cubic diindium trioxide, nickel-for-indium substitution, indium site of S6 point symmetry, charge q = +1, scattering from mobile carriers omitted, [defect] = 1 × 10²⁶ m⁻³
functional: PBEsol (partly with r2SCAN force constants) + T-matrix and Boltzmann transport
remark: the same calculation in r2SCAN missed its lab check on dopants that give free carriers; the change in the bonds probably reaches beyond the atoms calculated
mean phonon-defect scattering rate from the mass change alone (0.5 THz): 0.0040 ns⁻¹
mean phonon-defect scattering rate from the mass change alone (1 THz): 0.062 ns⁻¹
mean phonon-defect scattering rate from the mass change alone (1.5 THz): 0.32 ns⁻¹
mean phonon-defect scattering rate from the mass change alone (2 THz): 1.1 ns⁻¹
mean phonon-defect scattering rate from the mass change alone (3 THz): 10 ns⁻¹
mean phonon-defect scattering rate from the mass change alone (4 THz): 23 ns⁻¹

wurtzite gallium mononitride, cobalt-for-gallium substitution, defect density 1e20 cm-3, -1 charge state, 3 unpaired spins, electron-phonon scattering not included
functional: PBEsol (partly with r2SCAN force constants) + T-matrix and Boltzmann transport
remark: the same calculation in r2SCAN missed its lab check on dopants that give free carriers; leaves out scattering by the defect's spin or reorientation
mean phonon-defect scattering rate from the mass change alone (1 THz): 0.0012 ns⁻¹
mean phonon-defect scattering rate from the mass change alone (1.5 THz): 0.0061 ns⁻¹
mean phonon-defect scattering rate from the mass change alone (2 THz): 0.020 ns⁻¹
mean phonon-defect scattering rate from the mass change alone (3 THz): 0.12 ns⁻¹
mean phonon-defect scattering rate from the mass change alone (4 THz): 0.68 ns⁻¹
mean phonon-defect scattering rate from the mass change alone (6 THz): 3.7 ns⁻¹